Computed values

Within optB88-vdW, Li3Ag (P63/mmc) is found to have a D(E) averaged from about 0.4 eV below to about 0.4 eV above E_F of 0.342 states/eV per atom.